rocksalt CaS in Fm3̄m
functional: r²SCAN
lattice thermal conductivity in its best direction at 300 K by the Boltzmann equation in r2SCAN: 27.03 W/(m K)